Computed values

Cu (fcc) sigma-3 (112)[11̄0] symmetric tilt grain boundary containing Au, substituting for Cu on the boundary plane, one solute atom per 0.63 nm² by r2SCAN (remark: this method missed its lab check) => segregation energy from substitutional solution in bulk copper (negative when the solute is bound) -0.11 eV